{"compound": "In2SnTeO8", "space_group": "No. 65", "system": "Sb_Sn, substituted fraction x = 1/4", "method": "PBEsol", "ΔE_sub [eV]": 0.79}